formula; space group; case; functional; remark; result
Mn₂Ni₄PtPd; Pmmm; -; r2SCAN; -; "a 3.673 angstrom; lattice parameter b 3.695 angstrom; unit cell dimension c 7.379 angstrom; mass density 10.71 g/cm^3; average nearest-neighbor distance ⟨dNN⟩ 2.602 angstrom; distance from palladium to the closest atom in its first coordination shell 2.603 angstrom"
BaHfSb₂O₈; C2/m; under biaxial strain of +0.75% in the (001) plane; HSE06; -; electron effective mass 0.48 m0
Ti₃Ta₂NbGe₄; Amm2; +2% biaxial strain parallel to (001), zero out-of-plane strain; PET-MAD-S 1.6 (machine-learned potential); -; "total energy per atom referenced to zero strain 12.61 meV per atom; average in-plane stress (σxx + σyy)/2 (tensile > 0) 5.993 GPa"
orthorhombic perovskite bismuth indate; Pna2₁; -; TM; -; theoretical energy band gap 3.02 eV
Fe₂Co₂Ni; R3m; -; EAM (force field); without LO-TO splitting; highest-frequency Γ mode without LO–TO splitting 291 cm-1
Co₄Al₃Ge; Pmmm; -3% axial strain in the [001] direction; PBEsol; -; "D(E) averaged from about 0.2 eV below to about 0.2 eV above EF 0.523 states/eV per atom; maximum spin magnetic moment on a single atom 0.000 μB; total energy per atom referenced to zero strain 3.373 meV per atom; uniaxial stress σ (positive in tension) -2.838 GPa"
BaZnPb₂; I4/mmm; +1% axial strain in the [110] direction; MACE-MPA-0 (machine-learned potential); -; volume 31.3 Å^3/atom
zinc aluminate; Cmcm; -; rMGGAC; -; electron effective mass 0.35 m0
SnCd₃Se₄; Cmmm; -; PBEsol; -; "D(E) averaged from about 0.4 eV below to about 0.4 eV above EF 0.154 states/eV per atom; relative energy vs. I4/mmm ordering -1.367 meV per atom"
AtIBr₂; Cmc2₁; -; r2SCAN+D3(BJ); -; volume 39.9 Å^3/atom
Na₃Ba₃As₂Bi; P-62m; at 3 GPa; TPSSh; -; theoretical energy band gap 1.29 eV
TiRh; P4/mmm; -; HSEsol; -; "D(E) averaged from about 0.2 eV below to about 0.2 eV above EF 0.747 states/eV per atom; mean Fermi speed 5.588 10⁵ m/s"
NiIn5; Pmma; -; r2SCAN; -; ΔHf -0.07 eV atom⁻¹
Al₃B₂P₃As₂; R3m; -; PBEsol; -; electron effective mass 0.35 m0
C₁₂H₁₂N₂Te₂; P-1; at 1 GPa; r2SCAN+D3(BJ); -; electron effective mass 1.04 m0
CsRbSrH₄; Cmcm; -; PBEsol; -; direction-averaged hole mass mh (harmonic mean) 1.143 m0